Simulation summary

Within r²SCAN+rVV10, monoclinic HfO2, space group P21/c, doped with erbium (6.25% of cation sites) and containing 1.56% compensating oxygen vacancies (clamped to the polar phase's (111) plane at 0% biaxial strain, in its own lowest orientation, one quasi-random Hf30Er2O63 cell) (remark: not checked against measurements; the monoclinic phase is strongly distorted) is found to have a total energy difference with respect to the Pca2_1 ferroelectric film of 43.1 meV per formula unit.
Within r²SCAN ΔSCF on r²SCAN+rVV10 geometries, an O atom (in C10H24N3O3W; bonded to O and C) of the adsorbed product of the step O-W(NtBu)2(NMe2)* + O3 → O-W(NtBu)2(NMeCH2-OOOH)* (earlier: W(NtBu)2(NMe2)2 binds at O-H and loses NMe2 as HNMe2) on OH-terminated α-cristobalite SiO2(101) bearing 4.9 single Si–OH groups per square nanometer (coverage 0.61 per nm²) (remark: its lab check passed, but had no case like this; the product may have lower forms; less sure, as electrons probably drifted into a level that the hole pulls down) is found to have an O 1s binding energy (referenced to the vacuum level of the adsorbate-free surface, calibrated to one measured line) of 539.35 eV, an O 1s binding energy shift relative to the substrate peak of 1.38 eV and a core-hole screening contribution to the O 1s BE shift relative to the substrate signal of -0.64 eV.
The Cu–Zr complex (Cu_{i}–Zr_{Hf}) in baddeleyite-type HfO2 (charge -1, atom: O with 1 Cu at 2.02 Å, 2 Hf at 2.08 to 2.15 Å, 1 Zr at 2.17 Å and 1 O at 2.55 Å, 2.0 Å from the defect) was studied in PBEsol ΔSCF on r²SCAN geometries (remark: such values missed their lab check), where its O 1s binding energy shift with respect to the corresponding site in the pristine bulk equals -0.34 eV and its O 1s binding energy minus its site-averaged value in the defect-free lattice equals -0.57 eV.
Within transition-state theory with Eckart tunneling on ωB97M-V//ωB97X-D3(BJ), the gas-phase abstraction reaction of ScCl3 with GeH3 to give ScCl2 and GeH3Cl (remark: not checked against measurements; in ωB97M-V at 300 °C it's limited by the products' separation, so only an upper bound; overstated, as the saddle lies below the reactants) is found to have a log10 P_rxn (per collision, T = 100 °C, high-pressure limit) of -11.4, a log10 P_rxn (per collision, T = 200 °C, high-pressure limit) of -9.1, a log10 P_rxn (per collision, T = 300 °C, high-pressure limit) of -7.6 and a log10 P_rxn (per collision, T = 400 °C, high-pressure limit) of -6.6.
Within B3LYP-D4/C-PCM with 12 explicit outer waters, aqueous [Ga(C6H4O2)3]³⁻ (octahedral, singlet, ligand bound by 6 phenolic O; ligand, in any protonation state: catecholate) is found to have a mean Ga–O(phenolic) bond length of 2.000 Å, a number of hydrogen bonds donated to outer-sphere water molecules of 0.00 and a H-bond count with outer waters (solute as acceptor) of 8.
The 14 O atoms (those within 4 Å of the defect) at an O vacancy (charge +2; the missing O was bonded to 2 Ga and 2 Zn; nearest metals Ga at 2.2 Å, Ga at 2.4 Å, Zn at 2.5 Å, Zn at 2.8 Å and Ga at 3.4 Å) in amorphous Ga-Zn mixed oxide with a molar Ga-to-Zn ratio of 5:1 was studied in DFT-r2SCAN (remark: not checked against measurements; a learned potential made the glass; without the cell's charged background, about 0.2 eV higher per unit of positive charge), where its average initial-state O 1s BE shift vs. the same atoms in the defect-free cell equals 0.46 eV.
Within HISS + transition-state theory with r²SCAN prefactors, Cl_i in a melt-quenched a-InGaZnO4 model, dT/dt = -270 K/ps during the quench (mean over sites) (remark: a learned potential made the glass; not checked against measurements; a lower hop is often missed; one hop doesn't show how mobile it is) is found to have a log10 of the lowest-barrier Cl jump rate, s⁻¹, charge state -1, T = 100 °C of -1.7, a log10 of the lowest-barrier Cl jump rate, s⁻¹, charge state -1, T = 250 °C of 2.3 and a log10 of the lowest-barrier Cl jump rate, s⁻¹, charge state -1, T = 400 °C of 4.6.
Within one-shot HSE06 on r²SCAN+rVV10 orbitals and geometries, an m-Hf0.5Zr0.5O2 (-111) slab in vacuum (P21/c, 6 cation layers) (Hf and Zr in alternate planes, bare, doped with 1 Ce for Hf per 44 Å² cell, dopants in the outermost cation layer) (remark: not checked against measurements) is found to have a solution energy per Ce, taking up fluorite CeO2 and giving off monoclinic HfO2 of -0.271 eV per Ce.
Within DFT-HSE06, F at an interstitial site (F_{i}) in ordered Mg0.5Zn0.5O (space group Pmc2_1, no. 26) (an ordered alloy) (remark: a lower state may be missing; the guest may have taken a host atom's site; this method missed its lab check) is found to have a most positive thermodynamically stable charge state of 1 e.
the gas-phase addition Mo((CH3)3CN)2Cl2 + SiH4 → MoH(SiH3NC(CH3)3)((CH3)3CN)Cl2 was studied in PW6B95-D3(BJ)//ωB97X-D3(BJ) (remark: not checked against measurements), where its ΔH‡(298 K) relative to separated reactants on the singlet surface equals 68.1 kJ mol⁻¹.
Within HSE06 (partly with r²SCAN force constants) + T-matrix and Boltzmann transport, a Mo dopant on a B site (Mo_{B}) in zinc-blende BP (space group F-43m, no. 216) (neutral, 1 unpaired electron, 1e20 defects/cm³) (remark: the same calculation in r2SCAN missed its lab check; leaves out scattering by the defect's spin or reorientation; rough, as its electronic state depends on the k-points; the force constants are rough) is found to have a mean defect-induced phonon scattering rate at 1.5 THz of 0.51 ns⁻¹, a mean defect-induced phonon scattering rate at 2 THz of 2.1 ns⁻¹, a mean defect-induced phonon scattering rate at 3 THz of 56 ns⁻¹, a mean defect-induced phonon scattering rate at 4 THz of 350 ns⁻¹, a mean defect-induced phonon scattering rate at 6 THz of 95 ns⁻¹ and a mean defect-induced phonon scattering rate at 8 THz of 160 ns⁻¹.
The Ti–Li complex (Ti_{Al}–Li_{Al}) in wurtzite AlN (space group P6_3mc, no. 186) (charge +1, spin 1, about C1 symmetry, nucleus: Al with 4 N at 1.87 to 1.89 Å, 4.61 Å from the atom with the most spin) was studied in DFT-HSE06 (remark: the ground state is unsure; the isotropic part lacks core polarization), where its ²⁷Al principal hyperfine constant A_ii (smallest in magnitude) equals -12.4 MHz, its ²⁷Al principal hyperfine constant A_ii (middle in magnitude) equals -14.1 MHz and its ²⁷Al principal hyperfine constant A_ii (largest in magnitude) equals -14.5 MHz.
Within DFT-HSE06, a Se dopant on an O site (Se_{O}) in bixbyite In2O3 (space group Ia-3, no. 206) (charge +1, spin 1/2, about C1 symmetry, nucleus: In with 6 O at 2.12 to 2.25 Å, 3.51 Å from the atom with the most spin) (remark: this charge is never the stable one; the isotropic part lacks core polarization) is found to have a ¹¹⁵In isotropic hyperfine constant of -53.4 MHz and a ¹¹⁵In dipolar hyperfine coupling T (A∥ = A_iso + 2T) of -1.17 MHz.
Within DFT-HSE06, a Pt dopant on an Al site (Pt_{Al}) in ordered Sc0.125Al0.875N (space group Cm, no. 8) (an ordered alloy, on the 2a site with 4 N neighbours at a mean 1.91 Å) (remark: spin-orbit coupling matters here, and is left out; less sure for a partly filled d or f shell; the host's gap may be too narrow) is found to have an ε(+2/+1) − E_v of 0.83 eV, an E_c − ε(+2/+1) of 4.51 eV, an ε(+1/0) − E_v of 1.77 eV, an E_c − ε(+1/0) of 3.57 eV, an ε(0/-1) − E_v of 2.74 eV and an E_c − ε(0/-1) of 2.61 eV.
Within DFT-r2SCAN, the fcc Cu(111) / 7 atomic planes of N-terminated rock-salt TaN(111) / fcc Cu(111) junction (listed from the bottom up, matched at 13:9:13 surface cells, strained by up to 1.5%, each crystal's close-packed rows turned from the last one's by 14° then 14°, the two leads aligned) (remark: an idealized interface; a layer is distorted or partly rebuilt) is found to have a TaN/upper Cu interfacial interlayer spacing of 2.87 Å and a closest N-Cu approach between the TaN and the upper Cu of 3.00 Å.
The Ta–F complex (Ta_{Hf}–F_{O}) in ordered Hf0.5Zr0.5O2 (space group Pc, no. 7) (polar orthorhombic phase, Hf and Zr in alternate (001) planes, charge -1, spin 1/2, on the O site with 2 Hf and 2 Zr at a mean 2.19 Å, about C1 symmetry, nucleus: Zr with 6 O at 1.99 to 2.29 Å and 1 F at 2.33 Å, 3.88 Å from the atom with the most spin) was studied in DFT-HSE06 (remark: hardly checked against measurements for such a metal; this charge is never the stable one; the isotropic part lacks core polarization), where its ⁹¹Zr anisotropic hyperfine coupling constant b (A∥ = a + 2b) equals -0.82 MHz.
a bilayer of SnSSe (S-Sn-Se from the bottom) in AbC BcA stacking (sites lettered from the bottom, anions in capitals) was studied in rev-vdW-DF2 with spin-orbit coupling (remark: not checked against measurements), where its VB edge position at Γ relative to E_vac on the upper side equals -5.765 eV, its layer-resolved VBM weight (layer 1, numbered bottom to top) equals 100 %, its layer-resolved VBM weight (layer 2, numbered bottom to top) equals 0.00 %, its conduction band minimum at M relative to the top vacuum level equals -5.440 eV, its layer-projected weight of the conduction band minimum (CBM) on layer 1 from the bottom equals 22 % and its layer-projected weight of the conduction band minimum (CBM) on layer 2 from the bottom equals 78 %.
Within ωB97M-V/SMD//B3LYP-D4, HF2⁻-mediated Ge–O bond cleavage in Ge(GeH3)2(OH)–OGeH3 in water, a cluster model of germanium's native oxide (3 further explicit waters, etchant at 1 mol/L, associative path) (remark: this method missed its lab check) is found to have a relative electronic energy of the pre-reactive complex (separated reactants set to zero) of -50.2 kJ mol⁻¹, a ΔE_elec of TS1 (Ge–F formation, H transfer) vs. separated reactants of -20.8 kJ mol⁻¹, an electronic energy of the adduct intermediate relative to the separated reactants of -32.1 kJ mol⁻¹ and an electronic energy of the post-reactive complex measured from the reactants at infinite separation of -49.5 kJ mol⁻¹.
Within DD-RSH-CAM, a Na dopant on an In site (Na_{In}) in ordered In0.25Al0.75P (space group P-43m, no. 215) (an ordered alloy) is found to have a most positive thermodynamically stable charge state of 1 e and a minimum stable charge state of -2 e.
Within DFT-HSE06, W at an interstitial site (W_{i}) in zinc-blende SZn (space group F-43m, no. 216) (remark: a lower state may be missing; this method missed its lab check) is found to have a most positive thermodynamically stable charge state of 3 e and a minimum stable charge state of -1 e.
An isolated [100] nanowire with a diameter of 0.73 nm, made of PdSi (space group Pnma, no. 62) (16 atoms per repeat, as Pd8Si8, 300 K, current along the wire) was studied in DFT-r2SCAN (remark: not checked against measurements; partly reconstructed from the ideal cut), where its Sharvin conductance at a Fermi-level offset of -0.2 eV equals 3.05 G₀, its Sharvin conductance at a Fermi-level offset of -0.1 eV equals 3.02 G₀, its Sharvin conductance at a Fermi-level offset of +0.1 eV equals 3.31 G₀ and its Sharvin conductance at a Fermi-level offset of +0.2 eV equals 2.08 G₀.
Within r²SCAN ΔSCF on r²SCAN+rVV10 geometries, a Ru atom (bonded to 6 C, and to 4 Mo of the surface) of intact adsorbed RuCp2 on bare Mo(110) (coverage 0.89 per nm²) (remark: its lab check passed, but had no case like this; partly dissociated, with a bond stretched by over 18%; its calibration, in a metal, may not carry over; less sure for a transition metal in a compound) is found to have a BE(Ru 3d5/2) relative to the Fermi edge with single-line experimental calibration of 279.77 eV.
Within ωB97M-V/C-PCM//B3LYP-D4, the reaction in which peracetic acid oxidizes the Ge–Si bond of the SiGe model cluster Ge(SiH3)(OH)F–SiH3 in water (3 further explicit waters, etchant at 1 mol/L, multistep oxidation) (remark: this method missed its lab check; the change with temperature is unreliable; ωB97M-V's barriers for Ge and SiGe are far above those from measured etch rates) is found to have a log10 of the Eyring rate constant per bond (s⁻¹) at 80 °C and 1 M etchant of -0.4.
Within r²SCAN+rVV10, a 6-atom Mn cluster on bare InP(110) (lowest form found, unreacted with the surface) (remark: this method missed its lab check; includes a change of depth between the clusters; a larger cell may hold a lower, longer shape; rests on an intact structure that is metastable against reacting with the surface; the flat form isn't level) is found to have a splitting energy into 4-atom + 2-atom adsorbed clusters of -0.69 eV and a splitting energy into 3-atom + 3-atom adsorbed clusters of -0.45 eV.